Simulation summary

An O atom (bonded to 4 Zn at 1.95 to 2.07 Å) in a-InZnO (In:Zn = 1:5) (defect-free, quenched sample 6) was studied in LAK on r2SCAN geometries (remark: such values missed their lab check; a learned potential made the glass), where its ¹⁷O quadrupolar coupling constant C_Q equals -4.17 MHz. Within LAK on r2SCAN geometries, an O atom (bonded to 3 Ga; 2.83 Å from the defect) at interstitial H (charge +1; as a hydroxyl; nearest metals Ga at 2.4 Å, Zn at 2.4 Å, Ga at 2.6 Å, Ga at 3.1 Å and Ga at 3.3 Å) in a-GaZnO (Ga:Zn = 2:1) (remark: such values missed their lab check; a learned potential made the glass) is found to have a ¹⁷O quadrupolar coupling constant C_Q of 5.39 MHz. An O atom (bonded to 1 In and 2 Ga; 3.97 Å from the defect) at interstitial H (charge -1; as H on metal; nearest metals Ga at 1.6 Å, In at 2.5 Å, Ga at 2.7 Å, Ga at 2.8 Å and In at 3.5 Å) in amorphous In-Ga oxide (In:Ga = 1:2) was studied in r²SCAN (remark: such values missed their lab check; a learned potential made the glass; usually not the lowest form at this charge; includes a lasting rearrangement of the glass), where its ¹⁷O quadrupolar coupling constant C_Q equals 3.00 MHz and its quadrupole asymmetry parameter η equals 0.70. An O atom (bonded to 1 In, 1 Ga and 1 Zn; to 2 In, 1 Ga and 1 Zn without the defect; 1.79 Å from the defect) at an O vacancy (charge +2; the missing O was bonded to 3 In and 1 Ga; nearest metals Ga at 2.3 Å, In at 2.6 Å, In at 2.6 Å, In at 2.6 Å and Zn at 2.7 Å) in amorphous In-Ga-Zn oxide (In:Ga:Zn = 4:1:1) was studied in LAK on r2SCAN geometries (remark: such values missed their lab check; a learned potential made the glass), where its ¹⁷O quadrupolar coupling constant C_Q equals -3.16 MHz.